Compound, Space group, Case, Method, Remark, Result
BaSrZr2O6, Amm2, -, BLYP, doubtful, hole mass (harmonic mean over directions) 1.387 m_e
VSiC2, P3m1, -, LDA, doubtful: it includes the strain energy of another functional's geometry, formation energy 0.06 eV per atom
GaAlP2, P3m1, -, PBE, -, lattice constant a 3.884 Å; lattice constant c 6.389 Å; density 3.157 g/cm³; mean distance to the nearest neighbour 2.381 Å; mean distance from Ga to its 4 nearest neighbours 2.387 Å
WTiO4, I-4m2, -, PBE, without LO-TO splitting, highest zone-center phonon frequency 621 cm⁻¹
ZrPbSi3Ge5, Imm2, -, r2SCAN, -, volume 24.7 Å³ per atom
β-MoB2, R-3m, "(11-20) surface, 6.0 Å film", PBE, -, work function 4.78 eV
HfZrAu4(100) slab, C2/m, 8.7 Å film, PET-OMAD-S (machine-learned potential), -, surface energy 1.63 J/m²
Pt2Pd4GeSi2, Amm2, -, PBE, -, density of states within about 0.2 eV of the Fermi level 0.216 states/eV per atom; shear modulus (Hill average) 42.51 GPa; Young's modulus (Hill average) 117.1 GPa; Poisson's ratio (Hill average) 0.378; longitudinal speed of sound in a polycrystal 4.319 km/s; transverse speed of sound in a polycrystal 1.915 km/s